Within r2SCAN, a Ru atom occupying a Si lattice site (RuSi) in 4H-CSi in P6₃mc, no. 186 (4H polytype, 0 charge state, Si site with 4 C neighbors at 1.89–1.90 Å) (remark: such values missed their lab check) is found to have an initial-state C 1s ΔBE referenced to the defect-free host (1 atom, distance to defect center 2.0 Å, algebraic minimum over 2 nonequivalent sites at that distance) of 0.21 eV and a C 1s BE(defective) − BE(pristine), initial state only, 3-atom mean for the higher-valued of 2 kinds of site at 2.0 Å from the defect centre of 0.33 eV. Si on C's site next to interstitial C in C in Fd-3m (charge -2) was studied in r2SCAN (remark: such values missed their lab check), where its C 1s initial-state CLS (binding-energy scale, perfect-crystal reference) of one atom at a distance of 2.6 Å from the defect centre equals -2.71 eV, its C 1s initial-state CLS (binding-energy scale, perfect-crystal reference) of one atom at a distance of 2.8 Å from the defect centre equals -2.99 eV, its average change in carbon 1s binding energy from its perfect-crystal value for 2 atoms 3.0 Å from the defect center (initial-state approximation) equals -1.65 eV and its average change in carbon 1s binding energy from its perfect-crystal value for 2 atoms 3.1 Å from the defect center (initial-state approximation) equals -1.72 eV.